We ran DD-PBE0 on HSE06 geometries on a complex of a Si dopant on a Ga site and interstitial H in cubic GaP (charge +1, spin 1/2, about C3v symmetry, nucleus: P with 4 Ga at 2.34 to 2.36 Å, 3.56 Å from the atom with the most spin, mean of 3 alike) (remark: this charge is never the stable one; the isotropic part lacks core polarization) and found that its A_iso(³¹P) is 30.4 MHz and its dipolar ³¹P hyperfine coupling T (A∥ = A_iso + 2T) is 3.97 MHz.
We ran PBEsol on HSE06 geometries on B on Si's site next to P on Si's site in Si2N2O (Cmc21) (charge +1, spin 1/2, about C1 symmetry, nucleus: P with 1 O at 1.56 Å and 3 N at 1.63 to 1.66 Å, part of the defect, 4.17 Å from the atom with the most spin) (remark: not fully relaxed; the isotropic part lacks core polarization; in a test radical the isotropic part was over 25% off the all-electron value) and found that its A_iso(³¹P) is 2.99 MHz and its dipolar ³¹P hyperfine coupling T (A∥ = A_iso + 2T) is 0.63 MHz.
We ran PBEsol on HSE06 geometries on a Fe dopant on an In site in ZB InP (charge -1, spin 2, about D2d symmetry, nucleus: P with 4 In at 2.56 to 2.57 Å, 6.42 Å from the atom with the most spin, mean of 4 alike) (remark: a mean over unlike nuclei or directions; another electronic state than HSE06's; the isotropic part lacks core polarization; in a test radical the isotropic part was over 25% off the all-electron value) and found that its A_iso(³¹P) is 5.90 MHz and its dipolar ³¹P hyperfine coupling T (A∥ = A_iso + 2T) is 0.88 MHz.
When a complex of a Cl dopant on a C site and a P dopant on a Si site in 4H-SiC (P6₃mc, no. 186) (4H polytype, charge +1, spin 1/2, on the hexagonal site of C and the hexagonal site of Si, about Cs symmetry, nucleus: P with 3 C at 1.81 Å and 3 Si at 2.47 Å, part of the defect, 4.25 Å from the atom with the most spin) is calculated with PBEsol on HSE06 geometries (remark: rough, as it's sensitive to the k-mesh; the isotropic part lacks core polarization; in a test radical the isotropic part was over 25% off the all-electron value), the A_iso(³¹P) is 10.2 MHz and the dipolar ³¹P hyperfine coupling T (A∥ = A_iso + 2T) is 0.11 MHz.